1. BeLi₂S₂ (Ibam): GGA-PBEsol (remark: doubtful) mean electron mass 0.84 electron masses
2. Ba₃O₇Ti₂ (I4/mmm): GGA-PBEsol mean electron mass 0.62 electron masses
3. RbRhS₂ (R3̄m): TASK mean electron mass 0.50 electron masses
4. CaCl₂O₄Sb₂Sr (Amm2): optB86b-vdW mean electron mass 0.72 electron masses